Simulation summary

Formula	Case	Theory	Remark	Result
Ir at the bcc Mo Σ19 (116)[1-10] symmetric tilt boundary	one solute atom per 0.61 nm²	r2SCAN	only its sign was checked against measurements	Rice-Wang strengthening energy per solute atom (positive = strengthening, negative = embrittling), solute left at its as-cleaved site 0.34 eV; change in work of separation per unit area (solute left in its as-cleaved position) 0.09 J m⁻²
Ti replacing Ru at the coincidence heterointerface of RuAl(110) and the Ta-terminated (0001) face of WC-prototype TaN	one solute atom per 1.51 nm², matched at 6:10 surface cells, rotated by 24.7°, TaN strained by 1.6% and -0.5%	PBEsol	the same calculation in r2SCAN missed its lab check; an idealized interface, with no sites tried inside the TaN; the conductor would break within itself first	Rice-Wang ΔW_sep per solute, solute retained on the cleaved RuAl surface (< 0 embrittling) -0.97 eV
Cu_Al at the CSL interface between NiAl(110) and wurtzite AlN(000-1) with N termination of the AlN	one solute atom per 0.93 nm², matched at 8:11 surface cells, rotated by 12.4°, AlN strained by 3.7% and -2.7%	RPBE	the same calculation in r2SCAN missed its lab check; an idealized interface, with no sites tried inside the AlN; the conductor would break within itself first	Rice-Wang ΔW_sep per solute, solute retained on the cleaved NiAl surface (< 0 embrittling) -0.22 eV
Mo on the Rh site at the coincidence interface between RhAl(110) and O-terminated α-quartz SiO2(0001)	one solute atom per 1.25 nm², matched at 10:6 surface cells, rotated by 0°, SiO2 strained by 0.9% and -1.1%	r2SCAN	this method missed its lab check; an idealized interface, with no sites tried inside the SiO2; the partner has distorted; the conductor would break within itself first; the fracture surfaces are metastable; the bare oxygen-rich face may have a lower form	Rice-Wang ΔW_sep per solute, solute retained on the cleaved RhAl surface (< 0 embrittling) 0.64 eV; change in interfacial work of separation ΔW_sep per area, solute on the RhAl side after fracture 0.08 J m⁻²
Si solute at the Σ13 (510)/[001] symmetrical tilt grain boundary of fcc Cu	one solute atom per 0.98 nm²	r2SCAN	only its sign was checked against measurements	Rice-Wang strengthening energy per solute atom (positive = strengthening, negative = embrittling), solute left at its as-cleaved site -0.08 eV; change in work of separation per unit area (solute left in its as-cleaved position) -0.01 J m⁻²
Hf at the Mo/TiN coincidence phase boundary, (110) plane of Mo against the Ti-terminated (111) plane of TiN	one solute atom per 0.98 nm², matched at 14:13 surface cells, rotated by 0.8°, TiN strained by 0.2% and -2.7%	PBEsol	the same calculation in r2SCAN missed its lab check; an idealized interface, with no sites tried inside the TiN	Rice-Wang ΔW_sep per solute, solute retained on the cleaved TiN surface (< 0 embrittling) 1.58 eV
Co solute atom at a CSL interface of Mo(110) and Ti(0001)	one solute atom per 1.05 nm², matched at 15:14 surface cells, rotated by 0.4°, Ti strained by 1.4% and -0.6%	RPBE	the same calculation in r2SCAN missed its lab check; an idealized interface, with no sites tried inside the Ti; the partner has distorted; the host has moments that may be an artifact	free-surface minus interface segregation energy per solute atom (Rice-Wang, negative = embrittling), with the solute on the Ti fracture surface 0.92 eV
Zn at the Ta-terminated Cu(111)/B1-TaN(111) coincidence interface	one solute atom per 0.72 nm², matched at 13:9 surface cells, rotated by 13.9°, TaN strained by -2.3% and -2.3%	PBEsol	the same calculation in r2SCAN missed its lab check; an idealized interface, with no sites tried inside the TaN; the partner has distorted; the conductor would break within itself first	Rice-Wang ΔW_sep per solute, solute retained on the cleaved TaN surface (< 0 embrittling) -0.15 eV
yttrium at the coincidence-lattice interface of copper (111) with the aluminum-terminated (0001) face of α-phase Al2O3	one solute atom per 0.72 nm², matched at 13:4 surface cells, rotated by 13.9°, Al2O3 strained by -4.2% and -4.2%	RPBE	the same calculation in r2SCAN missed its lab check; an idealized interface, with no sites tried inside the Al2O3; the cell's two interfaces act on each other across the thin layer; a lower, rearranged form isn't counted; the fracture surfaces are metastable	free-surface minus interface segregation energy per solute atom (Rice-Wang, negative = embrittling), with the solute on the Cu fracture surface 1.34 eV
interfacial Ru in the Ir(111)/N-TiN(111) coincidence interface (N-terminated TiN)	one solute atom per 1.02 nm², matched at 16:13 surface cells, rotated by 13.9°, TiN strained by 0.8% and 0.8%	r2SCAN	this method missed its lab check; an idealized interface, with no sites tried inside the TiN	free-surface minus interface segregation energy per solute atom (Rice-Wang, negative = embrittling), with the solute on the Ir fracture surface -1.11 eV; change in the Griffith work of interfacial separation due to the solute (solute on the Ir fracture surface) -0.17 J m⁻²
Ni substituting for Sc at the Σ5 (310)[001] symmetric tilt grain boundary in L1_2-Al3Sc	one solute atom per 1.06 nm²	r2SCAN	not checked against measurements	Rice-Wang strengthening energy per solute atom (positive = strengthening, negative = embrittling), solute in its most stable site on either fracture surface -0.10 eV; change in work of separation per unit area (solute at its most stable site on either fracture surface) -0.02 J m⁻²; solute segregation energy to the free surface of Al3Sc, substitutional bulk reference, most favourable site on either fracture surface (negative favours segregation) -1.33 eV
Ru at the Σ9 symmetric tilt grain boundary with [1-10] tilt axis and (114) habit plane in fcc Rh	one solute atom per 1.23 nm²	r2SCAN	only its sign was checked against measurements; the host has moments that may be an artifact; the fracture surfaces are metastable	Rice-Wang strengthening energy per solute atom (positive = strengthening, negative = embrittling), solute in its most stable site on either fracture surface -0.05 eV; change in work of separation per unit area (solute at its most stable site on either fracture surface) -0.01 J m⁻²
hafnium at the (10-12)[1-210] symmetric tilt grain boundary in hcp ruthenium	one solute atom per 0.69 nm²	r2SCAN	only its sign was checked against measurements	Rice-Wang strengthening energy per solute atom (positive = strengthening, negative = embrittling), solute left at its as-cleaved site -0.11 eV; change in work of separation per unit area (solute left in its as-cleaved position) -0.03 J m⁻²
Cr at the Ru/TiN coincidence phase boundary, (0001) plane of Ru against the N-terminated (111) plane of TiN	one solute atom per 1.01 nm², matched at 16:13 surface cells, rotated by 13.9°, TiN strained by 0.3% and 0.3%	r2SCAN	this method missed its lab check; an idealized interface, with no sites tried inside the TiN	Rice-Wang ΔW_sep per solute, solute retained on the cleaved TiN surface (< 0 embrittling) -0.44 eV; change in interfacial work of separation ΔW_sep per area, solute on the TiN side after fracture -0.07 J m⁻²
Cu in place of Si at the coincident-lattice interface between the Si-terminated (111) face of CoSi2 and the N-terminated (000-1) face of wurtzite AlN	one solute atom per 1.10 nm², matched at 9:13 surface cells, rotated by 13.9°, AlN strained by 0.7% and 0.7%	RPBE	the same calculation in r2SCAN missed its lab check; an idealized interface, with no sites tried inside the AlN; the conductor would break within itself first	Rice-Wang ΔW_sep per solute, solute retained on the cleaved CoSi2 surface (< 0 embrittling) 0.92 eV
Ru substituting for Si at the (211) twin boundary in C11b WSi2	one solute atom per 0.85 nm²	RPBE	not checked against measurements	Rice-Wang strengthening energy per solute atom (positive = strengthening, negative = embrittling), solute left at its as-cleaved site 1.35 eV